At the r²SCAN level, AlPdCaSi2 (I-4m2, No. 119) shows an ε_2^inter(3 eV) of 17 and an ε_2^inter(5 eV) of 7.7.
At the r²SCAN level, SnAg2YS4 (I-4m2, No. 119) shows an ε_2^inter(3 eV) of 6.2 and an ε_2^inter(5 eV) of 7.6.
According to r²SCAN, LaNi2Si3 (I4/mmm) has an ε_2^inter(3 eV) of 13 and an ε_2^inter(5 eV) of 9.9.
According to r²SCAN, InAu5Ca6 (Cmmm, No. 65) has an ε_2^inter(0.5 eV) of 99, an ε_2^inter(0.75 eV) of 40, an ε_2^inter(1 eV) of 16, an ε_2^inter(1.25 eV) of 8.4, an ε_2^inter(1.5 eV) of 5.7 and an ε_2^inter(2 eV) of 3.9.
According to r²SCAN, Zn3MoZr4 (P4/mmm, No. 123) has an ε_2^inter(3 eV) of 19 and an ε_2^inter(5 eV) of 8.1.
At the r²SCAN level, Sr3Pd4Ga2 (C2/m) shows an ε_2^inter(3 eV) of 5.8 and an ε_2^inter(5 eV) of 3.9.
According to r²SCAN, Ga7PdSr2 (P-4m2, No. 115) has an ε_2^inter(3 eV) of 15 and an ε_2^inter(5 eV) of 6.7.
According to r²SCAN, Ca3Cu6Sn5 (Immm) has an ε_2^inter(0.5 eV) of 42, an ε_2^inter(0.75 eV) of 37, an ε_2^inter(1 eV) of 37, an ε_2^inter(1.25 eV) of 29, an ε_2^inter(1.5 eV) of 26 and an ε_2^inter(2 eV) of 17.
According to r²SCAN, Ga2Co2YB (P4/mmm, No. 123) has an ε_2^inter(3 eV) of 13 and an ε_2^inter(5 eV) of 11.
According to r²SCAN, AlCu2Ac (R-3m, No. 166) has an ε_2^inter(3 eV) of 9.4 and an ε_2^inter(5 eV) of 4.6.
According to r2SCAN+rVV10, LaCa2N (P4/nmm, No. 129) has an ε_2^inter(3 eV) of 3.2 and an ε_2^inter(5 eV) of 3.6.
According to r²SCAN, GaAgMg3 (C2/m, No. 12) has an ε_2^inter(0.5 eV) of 124, an ε_2^inter(0.75 eV) of 86, an ε_2^inter(1 eV) of 61, an ε_2^inter(1.25 eV) of 47, an ε_2^inter(1.5 eV) of 37 and an ε_2^inter(2 eV) of 23.